{"compound": "In-N bond breaking by F⁻(aq) in InN modeled as an In(OH)2(H2O)-NHIn(OH)2(H2O) cluster", "system": "with 3 extra explicit water molecules and 1 M etchant, route where the new group first attaches to the metal", "method": "r2SCAN-D4/SMD//B3LYP-D4", "remark": "this method missed its lab check; includes the metal's uptake of water; the metal may hold too few waters; forms with a further bridge, which can be much lower, were left out", "free energy of the pre-reaction complex with respect to the isolated reactants at 25 °C [kJ mol⁻¹]": -37.7, "Gibbs energy of activation Δ‡G for TS1 measured from the isolated reactants (formation of the In-F bond, 25 °C) [kJ mol⁻¹]": -7.6, "ΔG(isolated reactants → transition state 2) for cleavage of the In–N bond at 25 °C [kJ mol⁻¹]": 15.3, "G(product complex) − G(separated reactants) at 25 °C [kJ mol⁻¹]": -56.5}
{"compound": "adsorbate-free Ir(111)", "system": "band of the C-H stretch of CH bonded to two C and Ir (2 modes per cell) at the reacting site after the step Pt(MeCp)Me3 → Pt(MeCp)Me2* + Me*, supercell cross-section 1.0 nm²", "method": "r2SCAN+rVV10", "remark": "other bonds also changed, which the equation doesn't show; the product may have lower forms", "mean internuclear distance r of the bonds taking part in the stretch [Å]": 1.096, "longitudinal Cartesian force constant between the bonded atoms [eV/Å²]": 29.5}
{"compound": "aqueous cleavage of the Si-Ge bond of Si(OH)2-Ge on an edge of a ten-atom cage cut from silicon and capped with H, as on a (100) face, with Si elsewhere (a cluster model of SiGe) by F⁻", "system": "explicit solvation by 3 further H2O, 1 mol dm⁻³ etchant, by an associative mechanism", "method": "ωB97M-V/SMD//B3LYP-D4", "remark": "this method missed its lab check; ωB97M-V's barriers for Ge and SiGe are far above those from measured etch rates", "ΔG‡ component at 25 °C from the electronic energy in vacuum [kJ mol⁻¹]": -161.1, "contribution of implicit solvation to the free energy of activation at 25 °C [kJ mol⁻¹]": 119.2, "zero-point correction to the Gibbs free energy barrier at 25 °C [kJ mol⁻¹]": 14.0, "thermal enthalpy contribution to the Gibbs free energy of activation at 25 °C [kJ mol⁻¹]": -4.3, "−TΔS contribution to ΔG‡ at 25 °C [kJ mol⁻¹]": 66.2}
{"compound": "gaseous Mn(iPr-amd)", "system": "name: (N,N'-diisopropylacetamidinato)manganese", "method": "G0W0@ωB97X-D3(BJ)//ωB97X-D3(BJ)", "remark": "not checked against measurements", "binding energy of occupied level 7, counted from the highest, with levels of like energy grouped [eV]": 10.9, "binding energy of occupied level 8, counted from the highest, with levels of like energy grouped [eV]": 11.2, "binding energy of occupied level 9, counted from the highest, with levels of like energy grouped [eV]": 11.7, "binding energy of occupied level 10, counted from the highest, with levels of like energy grouped [eV]": 11.9, "binding energy of occupied level 11, counted from the highest, with levels of like energy grouped [eV]": 12.1, "binding energy of occupied level 12, counted from the highest, with levels of like energy grouped [eV]": 12.1}
{"compound": "reaction Ni(tmeda)Cl2* → NiCl2* + tmeda* on Ni/Si-terminated NiSi(010) (axes b < a < c)", "system": "tmeda: tetramethylethylenediamine", "method": "optB88-vdW//rev-vdW-DF2", "remark": "the same calculation in rev-vdW-DF2 missed its lab check; the surface itself rearranges; it probably has a faster way to split; further bonds break past the saddle", "activation energy (Ea) relative to the adsorbed reactant state [eV]": 1.07, "saddle-point energy with respect to the gaseous reactant [eV]": -1.98}
{"compound": "otherwise clean Si0.5Ge0.5(001)-(2×1) strained to the Si lattice constant (−2.0%)", "system": "reaction SbH* → Sb* + H* (decomposition of an adsorbed fragment; the group's H moves to a surface Si atom that is two bonds from its site) bridging the two atoms of one dimer (Si and Si), periodic surface cell, 2.36 nm²", "method": "transition-state theory on HSE06-D3(BJ)//r2SCAN+rVV10", "remark": "r2SCAN+rVV10 missed its lab check on barriers; one random arrangement of the alloy", "base-10 logarithm of the barrier-crossing rate constant in s⁻¹ at 400 °C": 9.3, "base-10 logarithm of the barrier-crossing rate constant in s⁻¹ at 600 °C": 10.1, "base-10 logarithm of the barrier-crossing rate constant in s⁻¹ at 800 °C": 10.5, "base-10 logarithm of the barrier-crossing rate constant in s⁻¹ at 1000 °C": 10.9}
{"compound": "initially bare GaAs(110), then modified (added Cl: 8.9 per nm²)", "system": "recoil ejection of GaCl3 from the surface, kick along the outward normal to the group GaCl3 as a whole, which has 1 Ga-Cl bond to the surface and whose Ga lies 1.78 Å below the highest atom, 1.35 nm² cell at 0 K, one trajectory after a recoil of 0.6829 eV", "method": "r2SCAN molecular dynamics", "out-of-plane translational kinetic energy of the GaCl3 group at time 60.88 fs [eV]": 0.54, "out-of-plane translational kinetic energy of the GaCl3 group at time 136.79 fs [eV]": 0.34, "out-of-plane translational kinetic energy of the GaCl3 group at time 226.1 fs [eV]": 0.23, "out-of-plane translational kinetic energy of the GaCl3 group at time 333.27 fs [eV]": 0.16, "out-of-plane translational kinetic energy of the GaCl3 group at time 471.7 fs [eV]": 0.10}
{"compound": "adsorbate-free Mo(110)", "system": "band of the C-H stretch of CH3 bonded to three Mo (the 3rd highest in wavenumber of 3 such; one mode per cell) at the reacting site after the step InMe3 → InMe2* + Me*, supercell cross-section 1.1 nm²", "method": "PBEsol", "remark": "not checked against measurements; the product may have lower forms", "IR band intensity per simulation cell (electric field along the surface normal) [km/mol]": 1.4}
{"compound": "amorphous In-Ga oxide (In:Ga = 2:1)", "system": "In atom (bonded to 5 O; 3.37 Å from the defect) at interstitial H (charge -1; as H on metal; nearest metals Ga at 1.7 Å, In at 1.9 Å, Ga at 3.0 Å, In at 3.2 Å and In at 3.4 Å)", "method": "LAK on r2SCAN geometries", "remark": "such values missed their lab check, which had only other elements; a learned potential made the glass; the structure isn't a minimum in HSE06; usually not the lowest form at this charge", "nuclear quadrupole interaction constant C_Q(¹¹⁵In) [MHz]": 117}
{"compound": "am-Al2O3 with a surface OH concentration of 7.2 per nm²", "system": "C atom (in a molecule with no bond to the surface; bonded to 3 H and Si; one of 3 alike) of intact adsorbed SiMe3(NEt2), at a coverage of 0.90/nm²", "method": "r2SCAN on r2SCAN+rVV10 geometries", "remark": "one small patch, and a learned potential made the glass; the surface is metastable, as it has a lower form", "Q_Bader of C (ground state) [e]": -0.67, "Bader charge of C with the core hole (hole charge included) [e]": -1.39, "extra electrons in the adsorbate's Bader volumes with the core hole relative to the ground state (overestimate of charge transfer)": 0.06, "initial-state C 1s CLS range over like atoms (max − min) [eV]": 0.20}
{"compound": "gas-phase dissociative ionization e⁻ + GeMe3(NSi2H6) → GeMe2(NSi2H6)⁺ + CH3 + 2 e⁻", "method": "CCSD(T)//ωB97X-D3(BJ)", "remark": "not checked against measurements", "thermodynamic energy threshold E_thr at 0 K [eV]": 9.54}
{"compound": "NH2O⁻-induced splitting of Ge(OH)3-SiH3 (SiGe model cluster) at its Ge–Si bond under aqueous conditions", "system": "explicit solvation by 3 further H2O, 1 mol dm⁻³ etchant, by an associative mechanism", "method": "ωB97M-V/SMD//B3LYP-D4", "remark": "this method missed its lab check; B3LYP-D4 and ωB97M-V disagree, so the saddle may be misplaced; ωB97M-V's barriers for Ge and SiGe are far above those from measured etch rates", "ΔG‡ component at 25 °C from the electronic energy in vacuum [kJ mol⁻¹]": 69.4, "contribution of implicit solvation to the free energy of activation at 25 °C [kJ mol⁻¹]": 23.7, "zero-point correction to the Gibbs free energy barrier at 25 °C [kJ mol⁻¹]": -1.2, "thermal enthalpy contribution to the Gibbs free energy of activation at 25 °C [kJ mol⁻¹]": -2.9, "−TΔS contribution to ΔG‡ at 25 °C [kJ mol⁻¹]": 10.5}
{"compound": "4H-carborundum", "system": "Si-site Al paired with C-site B (AlSi–BC), 4H polytype, charge +1, spin 1/2, on the hexagonal site of Si and the quasi-cubic site of C, about Cs symmetry, nucleus: Al with 3 C at 1.93 Å and 1 B at 2.38 Å, part of the defect, 2.38 Å from the atom with the most spin", "method": "r2SCAN on HSE06 geometries", "remark": "this charge is never the stable one; probably depends on the cell's size; a mean over unlike nuclei or directions", "²⁷Al CQ [MHz]": 25.4, "∫(ρ↑ − ρ↓) dV over the atom's Voronoi cell [electrons]": 0.001}
{"compound": "pristine Co(0001) surface", "system": "reaction Me* + H* → CH4 (ligand's removal by adsorbed hydrogen; following CH4 → Me* + H*), periodic surface cell, 0.84 nm²", "method": "transition-state theory on RPBE//r2SCAN+rVV10", "remark": "not checked against measurements; a higher saddle may lie on the way", "base-10 logarithm of the barrier-crossing rate constant in s⁻¹ at 100 °C": 0.2, "base-10 logarithm of the barrier-crossing rate constant in s⁻¹ at 200 °C": 3.1, "base-10 logarithm of the barrier-crossing rate constant in s⁻¹ at 300 °C": 5.0, "base-10 logarithm of the barrier-crossing rate constant in s⁻¹ at 400 °C": 6.4}
{"compound": "solid Al2(NHtBu)2(NMe2)4", "system": "molecular crystal, space group P21/c, 2 formula units per primitive cell", "method": "r2SCAN+rVV10//rev-vdW-DF2", "remark": "the same calculation in rev-vdW-DF2 missed its lab check on differences between like compounds; melting and decomposition are ignored", "log₁₀(P_sat/Pa) at 25 °C": -6.5, "log₁₀(P_sat/Pa) at 125 °C": -0.5, "log₁₀(P_sat/Pa) at 175 °C": 1.5, "log₁₀(P_sat/Pa) at 225 °C": 3.1, "equilibrium sublimation temperature at p = 1 Torr [K]": 465}
{"compound": "α-cristobalite SiO2(101) with 4.9 single silanols per nm²", "system": "reaction O-SiH2(NHtBu)* + NH3 → O-SiH(NH2)(NHtBu)* + H2 (co-reactant's ligand exchange; following O-H* + SiH2(NHtBu)2 → O-SiH2(NHtBu)* + tBuNH2; the grafted Si is bonded to one O of the surface), 1.63 nm² cell", "method": "transition-state theory on HSE06-D3(BJ)//r2SCAN+rVV10", "remark": "r2SCAN+rVV10 missed its lab check on barriers; a higher saddle may lie on the way", "log10 of the barrier-crossing rate in s⁻¹ per vacant site from the gas phase at 100 °C and 1 Torr": -11.3, "log10 of the barrier-crossing rate in s⁻¹ per vacant site from the gas phase at 200 °C and 1 Torr": -8.8, "log10 of the barrier-crossing rate in s⁻¹ per vacant site from the gas phase at 300 °C and 1 Torr": -7.1, "log10 of the barrier-crossing rate in s⁻¹ per vacant site from the gas phase at 400 °C and 1 Torr": -5.9, "lg(k/s⁻¹) for passage over the barrier from the adsorbed state at 100 °C": -9.4, "lg(k/s⁻¹) for passage over the barrier from the adsorbed state at 200 °C": -5.1}
{"compound": "amorphous In-Ga-Zn oxide (In:Ga:Zn = 1:2:1)", "system": "Zn atom (bonded to 4 O; 2.76 Å from the defect) at an O vacancy holding one H (charge +1; as H on metal; the missing O was bonded to 1 In and 2 Ga; nearest metals Ga at 1.9 Å, In at 2.1 Å, Ga at 2.4 Å, Zn at 2.8 Å and In at 3.6 Å)", "method": "r2SCAN", "remark": "such values missed their lab check; a learned potential made the glass", "⁶⁷Zn NMR quadrupolar coupling parameter C_Q [MHz]": 14.4, "asymmetry parameter η of the electric field gradient tensor": 0.26}
{"compound": "alpha-gallium mononitride", "system": "Ga-site Al paired with Ga-site Si (AlGa–SiGa), charge +1, Cs symmetry, local vibrational mode: the 7th highest of 9 found about its light atoms, in a phonon gap", "method": "r2SCAN", "remark": "further local modes may be missing", "fraction of the mode's kinetic energy localized on the defect's Si atom": 0.36, "fractional contribution to the mode's kinetic energy from the largest contributor of 3 nitrogen atoms 1.78 Å from the defect's silicon": 0.11, "modal KE fraction (N neighbour, 1.79 Å from defect Si)": 0.08, "kinetic energy distribution (KED) fraction for the 2nd most contributing of 3 N atoms located 1.78 Å from the defect Si": 0.05, "fraction of the mode's kinetic energy on an N atom 1.78 Å from the defect's Si (3rd largest fraction among 3 such atoms)": 0.04, "fraction of the mode's kinetic energy localized on the defect's Al atom": 0.03}
{"compound": "a-Si2N2O carrying 1.7 NH2, 3.4 OH and 3.4 NH groups per square nanometre", "system": "O atom (in CO; bonded to C; accepting an H bond from N) of reacted CO (turned into CH2NO (with NH2 from the slab, on Si)), at a coverage of 0.85/nm²", "method": "HSE06 ΔSCF on r2SCAN+rVV10 geometries", "remark": "its lab check passed, but had no case like this; one small patch, and a learned potential made the glass; the surface is metastable, as it has a lower form; other products may be lower", "O 1s binding energy (referenced to the vacuum level of the adsorbate-free surface, calibrated to one measured line) [eV]": 536.19, "ΔBE(O 1s) vs. the substrate peak [eV]": -0.13}
{"compound": "the gas-phase dissociative ionization e⁻ + MnCp(CO)(PH3) → Mn(CO)(PH3)⁺ + Cp + 2 e⁻", "method": "B2GP-PLYP-D3(BJ)//ωB97X-D3(BJ)", "remark": "not checked against measurements; a ground state's spin is unsure; spin-contaminated", "thermodynamic energy threshold E_thr at 0 K [eV]": 9.16}
{"compound": "Ge dangling bond bonded to two Si atoms and one Ge atom near the interface between SiO2 and fully relaxed Si0.25Ge0.75(001)", "system": "0.9 Å into the Si0.25Ge0.75 from interface 1, total charge 0, reaction: Ge• + HF → Ge-F + H", "method": "r2SCAN + transition-state theory with a kT/h prefactor", "remark": "one path at one site in one model; the released atom ends up bonded, not free; an end point may not be fully relaxed; not checked against measurements", "order of magnitude, log10(k/s⁻¹), of the forward rate with zero-point vibrational energy correction at 125 °C": 0.5, "order of magnitude, log10(k/s⁻¹), of the forward rate with zero-point vibrational energy correction at 400 °C": 5.8}
{"compound": "zinc-blende ZnSe", "space_group": "F-43m", "system": "vacancy of Zn next to interstitial H, charge -1", "method": "r2SCAN", "Bader charge on a single Se atom at 2.1 Å from the defect centre [e]": -0.38, "Se Bader charge (mean of 3 atoms, 2.5 Å from defect centre) [e]": -0.76, "Zn Bader charge (mean of 3 atoms, 3.6 Å from defect centre) [e]": 0.80, "Zn Bader charge (mean of 5 atoms, 4.0 Å from defect centre) [e]": 0.79, "Zn Bader charge (mean of 3 atoms, 4.4 Å from defect centre) [e]": 0.79}
{"compound": "dissociation of adsorbed HCOO into adsorbed HCO and O on Pt(111)", "method": "harmonic transition-state theory on rev-vdW-DF2", "remark": "this method missed its lab check on barriers", "log10 of the forward rate constant in s⁻¹ at 200 °C": -3.4, "log10 of the forward rate constant in s⁻¹ at 300 °C": -0.6, "log10 of the forward rate constant in s⁻¹ at 400 °C": 1.4, "log₁₀(k_−1/s⁻¹), reverse step, per site with θ = 1 for each reacting adsorbate, T = 300 °C": 4.5}
{"compound": "MgZn7Se8", "space_group": "No. 216", "system": "Zn-site Hf (HfZn), ordered alloy, Wyckoff position 4b coordinated by 4 Se atoms at 2.47 Å on average, using elemental reservoirs", "method": "rev-vdW-DF2 with HSE06 band edges", "remark": "a lower state may be missing; not checked against measurements", "midgap formation energy [eV]": 0.18, "favoured charge state with the Fermi energy at the middle of the band gap [e]": 2}
{"compound": "gas-phase silylation Sc(Me-amd)Cp2 + SiH4 → Sc(SiH3)Cp2 + HMe-amd", "system": "HMe-amd: N,N'-dimethylacetamidine, Me-amd: N,N'-dimethylacetamidinate", "method": "PBE0-D3(BJ)//ωB97X-D3(BJ)", "remark": "not checked against measurements; the saddle lies below the separated products", "activation enthalpy at 298 K relative to the separated reactants on the singlet surface [kJ mol⁻¹]": 98.9}
{"compound": "non-crystalline In–Ga–Zn oxide with [In]:[Ga]:[Zn] = 2:1:2", "system": "O atom (neighbours Zn at 1.90 Å (which has 4 O), In at 2.04 Å (6 O), In at 2.08 Å (5 O)), defect-free, melt-quenched sample 5, broadened by 1 eV, energy scale aligned to the experimental peak of ZnO", "method": "LAK with a full core hole on r2SCAN geometries", "remark": "such values missed their lab check; a learned potential made the glass", "onset energy of the oxygen K-edge NEXAFS spectrum at the 0.25 Mb level [eV]": 531.58, "spectral centroid Ec of the oxygen K-edge absorption in the range 528 to 548 eV [eV]": 538.27, "energy of the 1st of 3 peaks in the oxygen K-edge X-ray absorption spectrum [eV]": 533.8, "position of the 2nd of 3 oxygen K-edge absorption peaks [eV]": 537.4, "energy of the 3rd of 3 absorption maxima at the oxygen K edge [eV]": 540.2}
{"compound": "Si–H oxidation in Si(SiH3)3–H (Si model cluster) by HO2⁻(aq)", "system": "stepwise oxidation mechanism, +1 explicit H2O, 1 M etchant", "method": "ωB97M-V/C-PCM//B3LYP-D4", "remark": "this method missed its lab check; in ωB97M-V/SMD it lies below a neighboring minimum, so is no barrier from that side; with so few waters the separated reactants lie too high, so the etchant seems too reactive", "Gibbs energy of activation Δ‡G for TS1 measured from the isolated reactants (formation of the Si-O bond, 25 °C) [kJ mol⁻¹]": 11.2}
{"compound": "rutile titanium(IV) oxide", "system": "Ti-site Mn (MnTi), charge -1, spin 2, about D2h symmetry, nucleus: Mn with 6 O at 1.94 to 2.09 Å, part of the defect and with the most spin", "method": "HSE06", "remark": "not checked against measurements", "⁵⁵Mn NQCC (eQV_zz/h) [MHz]": -55.8, "ηQ": 0.48}
{"compound": "amorphous In-Ga-O with In:Ga = 1:1", "system": "O atom (bonded to 1 In and 2 Ga; 3.59 Å from the defect) at an O vacancy (charge +2; the missing O was bonded to 1 In and 2 Ga; nearest metals Ga at 2.2 Å, Ga at 2.3 Å, In at 2.5 Å, Ga at 2.8 Å and Ga at 3.6 Å)", "method": "LAK on r2SCAN geometries", "remark": "such values missed their lab check; a learned potential made the glass", "¹⁷O quadrupole coupling constant (C_Q) [MHz]": 4.82}
{"compound": "gas-phase dissociative ionization e⁻ + CoCp(py) → CoCp⁺ + pyridine + 2 e⁻", "system": "py: pyridine", "method": "B2GP-PLYP-D3(BJ)//ωB97X-D3(BJ)", "remark": "not checked against measurements", "thermodynamic energy threshold E_thr at 0 K [eV]": 8.64}
{"compound": "reaction of [Zr(H3SiO4)(OH)(H2O)6]²⁺ with H4SiO4 in water to give [Zr(H3SiO4)2(H2O)6]²⁺ and H2O", "system": "ligand, in any protonation state: silicate", "method": "r2SCAN-D4/SMD//B3LYP-D4 with 12 explicit outer waters", "remark": "not checked against measurements, and ωB97M-V/SMD's mean absolute error on binding constants is 2.5 log units", "common logarithm of the reaction equilibrium constant at 25 °C": 1.2}
{"compound": "zinc-blende InP", "space_group": "F-43m", "system": "P on In's site next to P on In's site, charge +1, spin 1/2, about C1 symmetry, nucleus: P with 3 P at 2.18 to 2.26 Å, part of the defect, 2.63 Å from the atom with the most spin", "method": "PBEsol on HSE06 geometries", "remark": "this charge is never the stable one", "∫(ρ↑ − ρ↓) dV over the atom's Voronoi cell [electrons]": 0.199}